When the (010) facet of V<sub>5</sub>Co in #65 (t<sub>film</sub> = 6.1 Å) is calculated with r2SCAN meta-GGA, the γ<sub>surf</sub> is 3.18 J/m^2.

We ran r2SCAN meta-GGA on Ga on the Hg site (site 2 of 3) in Hg<sub>3</sub>Zn<sub>3</sub>Se<sub>2</sub>Te<sub>4</sub> in #25 (1 out of 6) and found that its lattice constant a is 4.371 Å, its lattice parameter b is 4.378 Å, its c lattice constant is 18.57 Å, its ⟨d⟩ from the doped site to its 4 NNs is 2.599 Å and its per-atom volume change ΔV/V<sub>0</sub> is -0.431 %.

When Ta<sub>5</sub>WC<sub>6</sub> in #12 is calculated with BLYP (remark: doubtful), the DOS within ~0.4 eV of E<sub>F</sub> is 0.364 states/eV per atom.

We ran HSE03 on Ru<sub>4</sub>FeGa<sub>5</sub> in #123 and found that its total magnetic moment per atom is 0.28 μ_B/atom.